First-principles data

InGaZnO₄ with an amorphous structure, Ga atom (bonded to 4 O; 3.55 Å from the defect) at an O vacancy holding two H (charge +2; as one H on metal and a hydroxyl; the missing O was bonded to 2 In, 1 Ga and 1 Zn; nearest metals In at 2.0 Å, Zn at 2.1 Å, Ga at 2.3 Å, In at 2.8 Å and Zn at 3.2 Å)
functional: r²SCAN
remark: not checked against measurements; a learned potential made the glass; without the cell's charged background, about 0.2 eV higher per unit of positive charge; with the core hole its sign may differ
initial-state gallium 1s core-electron binding energy minus its mean value in the film without defects: -0.02 eV
Ga 1s binding energy shift without final-state effects, relative to the same atom in the absence of the defect: 0.07 eV